DFT results

Crystal; Symmetry; Case; Functional; Remark; Result
rhombohedral HoCsSe2; #166; -; r²SCAN; -; largest local spin magnetic moment μ_spin 3.845 Bohr magnetons
orthorhombic LiSb3O4F2; #38; -; r2SCAN+D4; -; mean atomic volume 15.1 Å^3/atom
rhombohedral Zn5HgSSe5; #146; -; r²SCAN; -; conduction-band effective mass 0.12 m₀
Hf2MnAu9; P4/mmm; on the lattice of Nb2MnAu9; GGA-PBEsol; doubtful; DOS within ~0.4 eV of E_F 0.824 states/eV per atom
trigonal GeSi4C5; #156; lattice fixed to that of SnSi4C5; GFN1-xTB (tight binding); -; "G_H 127.9 GPa; VRH-averaged elastic modulus E 311.4 GPa; elastic constant C11 375.6 GPa; elastic constant C12 107.3 GPa; elastic constant C13 70.61 GPa"
ZrTa2C3; I4/mmm; +2.4% uniaxial strain along [100]; DFT-LDA; -; calculated E_gap 0.00 eV
rhombohedral Mg2YSbO6; #146; under +2.4% shear between [0001] and [1-100]; r²SCAN; -; conduction-band effective mass 0.46 m₀
triclinic C8H6BrN; #2; -; SOGGA11; doubtful; reciprocal of the direction-averaged inverse hole effective mass 4.409 m₀
tetragonal LiAgB2S4; #82; -; TPSSh; doubtful: the run may have ended in a false, metastable or unconverged electronic or spin state; calculated E_gap 2.78 eV
rhombohedral TlIn4I5; #166; -; WC; -; "G_H 7.76 GPa; VRH-averaged elastic modulus E 20.82 GPa; elastic constant C11 33.10 GPa; elastic constant C12 12.33 GPa; elastic constant C13 20.32 GPa"
orthorhombic CaRhFeAsP; #44; -; PET-OMat-S (machine-learned potential); -; B_0 66 GPa
LiHg2TlS4; I-42m; -; SevenNet-0+D3(BJ) (machine-learned potential); -; "G_H 6.56 GPa; VRH-averaged elastic modulus E 18.80 GPa; elastic constant C11 49.16 GPa; elastic constant C12 46.05 GPa; elastic constant C13 44.15 GPa; elastic constant C33 53.56 GPa"
rhombohedral HfPd4Sn3; #166; -; r²SCAN; -; "spectral reflectance at 589 nm 49.55 %; 589 nm refractive index 3.550; k (589 nm) 2.728; k (193 nm) 2.323"
orthorhombic NbAg2; #71; -; r²SCAN; -; "calculated density 9.936 g/cm3; ⟨d_NN⟩ 2.756 Å; unit cell dimension a 2.756 Å; lattice constant b 4.377 Å; unit-cell edge length c 8.550 Å; average of the 12 shortest interatomic distances from the Ag site 2.903 Å"
orthorhombic CrSn; #19; -; MACE-MPA-0 (machine-learned potential); doubtful; mean atomic volume 18.5 Å^3/atom
cubic ScIrCoGe; #216; -; PET-OMat-S (machine-learned potential); -; mean atomic volume 14.6 Å^3/atom
C7H6N2; P21; -; DD-RSH-CAM; -; calculated E_gap 5.94 eV
rhombohedral YCo2NiGa4; #166; -1.5% [0001] uniaxial strain, lateral dimensions fixed; HSE; -; calculated E_gap 0.00 eV
trigonal Co5NiCu4; #156; -; r²SCAN; -; calculated E_gap 0.00 eV
cubic VRuFeIn; #216; -; DFT-LDA; -; "DOS within ~0.2 eV of E_F 0.299 states/eV per atom; average electron speed at the Fermi level 2.398 10⁵ m/s"
InAl7As7Bi; Cm; -; GGA-PBEsol; -; formation energy from the elements -0.32 eV/atom
monoclinic Sr2AuSbO6; #12; -; GGA-PBEsol; doubtful: two programs disagree under PBEsol; reciprocal of the direction-averaged inverse hole effective mass 3.330 m₀
HgS; P42/mnm; -; AM05; -; relative energy E_rel (reference: R3m structure) 26.59 meV atom⁻¹
Fe2Au6Li; C2/m; -; WC; -; "DOS within ~0.2 eV of E_F 0.716 states/eV per atom; spin polarization near the Fermi level -63.03 %; largest local spin magnetic moment μ_spin 3.060 Bohr magnetons"